crystal & space group & system & functional & result \\
\hline
monoclinic Sr$_{5}$N$_{2}$Se$_{2}$ & C2/m & +1.5% biaxial strain in the (001) plane & r2SCAN meta-GGA & CBM effective mass 0.28 m₀ \\
rhombohedral Ru$_{2}$RhNi$_{2}$Ga$_{5}$ & R$\bar{3}$m & -0.5% uniaxial strain along [0001] & r2SCAN meta-GGA & avg. transverse strain ε$_{T}$ 0.142 % \\
monoclinic La$_{4}$FeCuCo$_{2}$Ge$_{8}$ & Cm & at 7.5 GPa & HSE06 hybrid DFT & theoretical energy gap 0.00 eV \\
YCu2O4 & I41/a & +3% biaxial strain in the (001) plane, other dimensions held & DFT (PBEsol) & magnetic moment per atom 0.12 μ_B/atom \\
rhombohedral MgNiSn$_{2}$O$_{6}$ & R3 & spins ferromagnetic & r2SCAN50 & highest spin moment of any atom 1.843 μ_B \\
monoclinic Hf$_{2}$Te & C2/m & - & r2SCAN meta-GGA & average volume per atom 24.1 Å3/atom \\
orthorhombic NiIr$_{5}$ & Cmmm & +2% biaxial strain in the (001) plane, other dimensions held & r2SCAN meta-GGA & mean NN distance 2.692 Å; shortest center-to-vertex distance in the Ir coordination polyhedron 2.684 Å; d$_{max}$ from Ir to its first coordination shell 2.804 Å \\
orthorhombic LaAsS & Pnma & - & PET-MAD-S 1.6 (machine-learned potential) & average volume per atom 24.2 Å3/atom \\